Calculated properties

crystal  method  remark  static relative permittivity
amorphous HfAlZrON (28.8 at.% Hf, 4 at.% Al, 3.2 at.% Zr, 51.8 at.% O and 12.2 at.% N)  r²SCAN  a learned potential made the glass  19.9
amorphous silicon boron sodium titanium oxide (Si0.49B0.21Na0.15Ti0.15O1.67)  r²SCAN  a learned potential made the glass  6.06
amorphous Si75P10B9La6 oxide  r²SCAN  a learned potential made the glass  4.59
amorphous ITZO (Zn:In:Sn = 57:25:18)  r²SCAN  a learned potential made the glass  14.8
amorphous Hf57Al31Si6Ti6 oxide  r²SCAN  a learned potential made the glass  16.6
amorphous indium zinc germanium oxide (In0.82Zn0.13Ge0.05O1.46)  r²SCAN  a learned potential made the glass  17.6
amorphous ZrHfON (26.2 at.% Zr, 11.8 at.% Hf, 34.1 at.% O and 27.9 at.% N)  r²SCAN  a learned potential made the glass  27.6
amorphous zinc tin gallium oxide (Zn0.67Sn0.19Ga0.14O1.26)  r²SCAN  a learned potential made the glass  13.8
amorphous aluminum hafnium tantalum oxide (Al0.54Hf0.41Ta0.05O1.755)  r²SCAN  a learned potential made the glass  13.7
amorphous As-Ge-Se (35 at.% Ge and 30 at.% Se, balance As)  r²SCAN  a learned potential made the glass  17.3
amorphous AlHfSiYON (16.8 at.% Al, 9.2 at.% Hf, 8 at.% Si, 4.2 at.% Y, 53.1 at.% O and 8.6 at.% N)  r²SCAN  a learned potential made the glass  11.1
amorphous IGO (Ga:In = 93:7)  r²SCAN  a learned potential made the glass  11.4
amorphous Mg30Zn30Sn23In17 oxide  r²SCAN  a learned potential made the glass  14.0
amorphous titanium hafnium aluminum oxide (Ti0.4Hf0.35Al0.25O1.875)  r²SCAN  a learned potential made the glass  18.1
amorphous Ti51W22Si15Nb12 oxide  r²SCAN  a learned potential made the glass  18.7
amorphous HfON (37.7 at.% Hf, 36.1 at.% O and 26.2 at.% N)  r²SCAN  a learned potential made the glass  24.2
amorphous Si66Mg19Zr15 oxide  r²SCAN  a learned potential made the glass  6.71
amorphous indium germanium tin silicon oxide (In0.57Ge0.22Sn0.13Si0.08O1.715)  r²SCAN  a learned potential made the glass  12.4
amorphous SiBON (26 at.% Si, 11.2 at.% B, 50.9 at.% O and 11.9 at.% N)  r²SCAN  a learned potential made the glass  4.01
amorphous silicon phosphorus lanthanum oxide (Si0.86P0.08La0.06O2.01)  r²SCAN  a learned potential made the glass  4.74
amorphous silicon sodium phosphorus barium oxide (Si0.5Na0.23P0.21Ba0.06O1.7)  r²SCAN  a learned potential made the glass  5.27
amorphous hafnium lanthanum silicon oxide (Hf0.74La0.18Si0.08O1.91)  r²SCAN  a learned potential made the glass  19.1
(Al₂O₃)₀.₂₃₅(HfO₂)₀.₄₀₇(BaO)₀.₃₅₈ glass  r²SCAN  a learned potential made the glass  12.9
amorphous HfSiON (24.3 at.% Hf, 11.4 at.% Si, 50.2 at.% O and 14.1 at.% N)  r²SCAN  a learned potential made the glass  15.1
amorphous Si77Mg23 oxynitride with 68% N  r²SCAN  a learned potential made the glass  8.73
amorphous Zr-Ti-O (cation ratio Zr:Ti = 62:38)  r²SCAN  a learned potential made the glass  25.1
amorphous Hf70Al22Zr8 oxynitride with 30% N  r²SCAN  a learned potential made the glass  20.5
amorphous Ge41As13Te25S21  r²SCAN  a learned potential made the glass  21.5
amorphous HfZrON (30.8 at.% Hf, 7.7 at.% Zr, 30.8 at.% O and 30.8 at.% N)  r²SCAN  a learned potential made the glass  26.3
amorphous aluminum hafnium oxide (Al0.68Hf0.32O1.66)  r²SCAN  a learned potential made the glass  12.1
amorphous As-Sb-Se-Te (31 at.% Sb, 21 at.% Se and 13 at.% Te, balance As)  r²SCAN  a learned potential made the glass  29.1
amorphous Si32Sb30Te38  r²SCAN  a learned potential made the glass  23.3